r²SCAN ΔSCF on r²SCAN+rVV10 geometries predicts that a surface Ni atom (bonded to 4 Si, and to Cl of the adsorbate; 0.2 Å above the adsorbate-free surface's top heavy atom) beside intact adsorbed SiMe3Cl on clean NiSi(010) (Pnma setting, b the shortest axis) (at a coverage of 0.89/nm²) (remark: its lab check passed, but had no case like this; the thin slab distorts; the surface is metastable, as it has a lower form; at best metastable, as a reacted form is lower) has a XPS chemical shift of Ni 2p3/2 from the substrate component of -0.89 eV, a Ni 2p3/2 initial-state shift vs. the substrate line of -0.89 eV and a final-state contribution to the Ni 2p3/2 core-level shift relative to the substrate peak of 0.00 eV.